[r²SCAN+rVV10] CaB2C6 [Fmm2]: lattice contribution to the thermal conductivity along a at room temperature (Boltzmann transport, r2SCAN functional) = 79.88 W m-1 K-1, b-axis κ_l at room temperature obtained by solving the BTE with the r²SCAN functional = 11.06 W m-1 K-1, r2SCAN BTE lattice thermal conductivity along c at room temperature = 68.82 W m-1 K-1, cutoff MFP giving half of the total lattice thermal conductivity at room temperature by the BTE with the r2SCAN meta-GGA = 32.5 nm, average LTC at room temperature excluding isotope scattering, from r2SCAN Boltzmann transport calculations = 59.90 W m-1 K-1, four-phonon contribution to the total scattering rate of heat-carrying phonons at room temperature (BTE, r2SCAN) = 4.9 %
[r2SCAN] Rb3BP2 [C2/c, monoclinic]: lattice contribution to the thermal conductivity along a at room temperature (Boltzmann transport, r2SCAN functional) = 0.71 W m-1 K-1, b-axis κ_l at room temperature obtained by solving the BTE with the r²SCAN functional = 0.47 W m-1 K-1, r2SCAN BTE lattice thermal conductivity along c at room temperature = 0.71 W m-1 K-1, cutoff MFP giving half of the total lattice thermal conductivity at room temperature by the BTE with the r2SCAN meta-GGA = 13.9 nm, average LTC at room temperature excluding isotope scattering, from r2SCAN Boltzmann transport calculations = 0.61 W m-1 K-1, four-phonon contribution to the total scattering rate of heat-carrying phonons at room temperature (BTE, r2SCAN) = 16.6 %
[r2SCAN] Ag2HgO2 [P4_32_12, tetragonal]: lattice contribution to the thermal conductivity along a at room temperature (Boltzmann transport, r2SCAN functional) = 1.23 W m-1 K-1, b-axis κ_l at room temperature obtained by solving the BTE with the r²SCAN functional = 1.23 W m-1 K-1, r2SCAN BTE lattice thermal conductivity along c at room temperature = 2.44 W m-1 K-1, cutoff MFP giving half of the total lattice thermal conductivity at room temperature by the BTE with the r2SCAN meta-GGA = 9.6 nm, average LTC at room temperature excluding isotope scattering, from r2SCAN Boltzmann transport calculations = 1.64 W m-1 K-1, four-phonon contribution to the total scattering rate of heat-carrying phonons at room temperature (BTE, r2SCAN) = 13.8 %
[r2SCAN] CuGa2AsTe2 [I-4m2]: lattice contribution to the thermal conductivity along a at room temperature (Boltzmann transport, r2SCAN functional) = 15.28 W m-1 K-1, b-axis κ_l at room temperature obtained by solving the BTE with the r²SCAN functional = 15.28 W m-1 K-1, r2SCAN BTE lattice thermal conductivity along c at room temperature = 9.11 W m-1 K-1, cutoff MFP giving half of the total lattice thermal conductivity at room temperature by the BTE with the r2SCAN meta-GGA = 112.2 nm, average LTC at room temperature excluding isotope scattering, from r2SCAN Boltzmann transport calculations = 13.61 W m-1 K-1, four-phonon contribution to the total scattering rate of heat-carrying phonons at room temperature (BTE, r2SCAN) = 14.0 %